With HSE06 with spin–orbit coupling, we obtain for p-type carriers in Cd2SeS [I-42d] a maximum PF/τ at room temperature with a Seebeck coefficient of at least 100 μV/K in magnitude of 7.9 ×10¹⁰ W/(m K² s).